Q: What does r²SCAN give for Nb2MnPd in P4/mmm?
A: The mean Bader charge (Nb) is 0.56 e, the mean Bader charge (Mn) is -0.20 e and the mean Bader charge (Pd) is -0.91 e.

Q: What does HSE give for KAs4O6At in P6/mmm?
A: The computed band gap is 3.3 eV.

Q: What does r²SCAN+rVV10 shifted to the HSE06 gap give for C14H12O2 in P-1?
A: The refractive index at 589 nm (at 47° from c) is 1.63, the refractive index at 589 nm (at 44° from a) is 1.91 and the refractive index at 589 nm (at 52° from c) is 1.99.

Task: estimate the r²SCAN result for SnOsPa in P-62m.
Answer: wavelength (dip in reflectance) 720 nm and reflectance (dip in reflectance) 49 %